Simulation summary

At the r2SCAN level, Co<sub>4</sub>SnGe<sub>7</sub> (space group P-43m, cubic) shows an electronic density of states near the Fermi level (within about 0.4 eV) of 0.521 states/eV per atom, a highest Γ-point phonon frequency of the simulation cell of 257.1 cm^-1 and an enthalpy of mixing ΔH<sub>mix</sub> from the Fm-3m end members CoSn<sub>2</sub> and CoGe<sub>2</sub> of 25.05 meV per atom. According to PBEsol, ordered In0.25Al0.25Ga0.5P (space group No. 38) (remark: without LO-TO splitting) has a highest-frequency Γ mode without LO–TO splitting of 413 cm^-1. At the r2SCAN level, MgIn2Se4 (space group I-42m) (-0.8% biaxial strain in the (110) plane) shows a strain energy per atom of 0.839 meV per atom and a mean biaxial stress (tension positive) of -0.592 GPa. When MgSe (P63mc) is measured, a = 4.145, c = 6.723 Å (hexagonal). When MgSe (rock salt, Fm-3m) is measured, the density is 4.21 g/cm³. According to r2SCAN, wurtzite MgSe (space group P63mc) has a lattice parameter a of 4.216 Å, a lattice constant c of 6.805 Å, a density of 3.274 g/cm3, a mean nearest-neighbour (NN) spacing of 2.570 Å and a mean interatomic distance between magnesium and its 4 nearest neighbouring atoms of 2.572 Å. At the PET-OMat-S (machine-learned potential) level, V3Ru2Ir (space group C2/m) shows a mean atomic volume of 13.8 Å^3/atom. According to LDA, SrPt<sub>3</sub>Cu<sub>2</sub> (space group P6/mmm, hexagonal) (remark: doubtful) has an electronic density of states near the Fermi level (within about 0.2 eV) of 0.496 states/eV per atom. According to HSE06, Ti4CSb2N (space group P-3m1) (remark: doubtful: it includes the strain energy of another functional's geometry) has an E<sub>f</sub> of -0.96 eV per atom. According to r2SCAN, Ni3In (space group Pm-3m) (+2.4% uniaxial strain along [001], other dimensions held) has a min. optical phonon freq. at Γ (imag. as negative) of 125.3 cm^-1. At the BEEF-vdW level, Ca<sub>3</sub>SnSe<sub>4</sub> (space group Pm-3m, cubic) shows an E<sub>f</sub> of -1.66 eV per atom. According to rMS-RPBEl, NbPd<sub>6</sub>Sn (space group P4/mmm, tetragonal) has an electronic density of states near the Fermi level (within about 0.2 eV) of 0.531 states/eV per atom. According to HSE12, NaOsF<sub>6</sub> (space group R-3m, rhombohedral) has a net magnetic moment μ of 0.38 μ_B/atom. According to PBEsol, Pt<sub>3</sub>AuAl<sub>8</sub> (space group Pm-3m, cubic) has a B<sub>0</sub> of 132 GPa.